Compound  Symmetry  System  Functional  Remark  Result
quartz (O₂Si)  P3₂21  Mg-As pair (Mg(Si)–As(Si)), charge 0, spin 1/2, about C1 symmetry, nucleus: O with 2 Si at 1.61 to 1.62 Å, 2.62 Å from the atom with the most spin  DD-PBE0 on HSE06 geometries  HSE06, which gave the structure, may spread the hole too far  isotropic ¹⁷O hyperfine coupling a -8.01 MHz; axial ¹⁷O hyperfine coupling b (A∥ = a + 2b) -2.61 MHz; quadrupole coupling eQVzz/h of ¹⁷O -5.46 MHz; net spin on the atom (in its Voronoi cell) 0.013 electrons
monoclinic HfO₂  -  Cr dopant on a Hf site (Cr(Hf)), charge +2, spin 1, about C1 symmetry, nucleus: O with 3 Hf at 2.05 to 2.14 Å, 5.23 Å from the atom with the most spin  r2SCAN on HSE06 geometries  a lower, rearranged state exists; in a test radical the isotropic part was over 25% off the all-electron value  isotropic ¹⁷O hyperfine coupling a -9.34 MHz; axial ¹⁷O hyperfine coupling b (A∥ = a + 2b) -9.24 MHz
alpha-Al2O3  R-3c  Ge on Al's site next to interstitial H, charge -1, spin 1/2, about C3 symmetry, nucleus: O with 3 Al at 1.83 to 1.91 Å and 1 Ge at 1.95 Å, 1.95 Å from the atom with the most spin, mean of 3 alike  DD-PBE0 on HSE06 geometries  -  isotropic ¹⁷O hyperfine coupling a -58.4 MHz; axial ¹⁷O hyperfine coupling b (A∥ = a + 2b) -11.6 MHz; quadrupole coupling eQVzz/h of ¹⁷O 2.57 MHz; net spin on the atom (in its Voronoi cell) 0.067 electrons